Calculated properties

Sr5V3O13 in P63/m, (10-11) surface, ending in half a plane of O over half a plane of Sr, O, half a plane of O and SrVO by r2SCAN meta-GGA => shift of the outer O atoms toward the vacuum, relative to the slab midplane -0.05 Å
CdSnAsP in I212121, Sn on Cd's site by r2SCAN+rVV10 with HSE06 band edges (remark: further charges may be stable) => (2+/+) double donor level above the valence band 0.73 eV, (2+/+) double donor level below the conduction band 0.02 eV, (+/0) donor level above the valence band 0.74 eV, (+/0) donor level below the conduction band 0.01 eV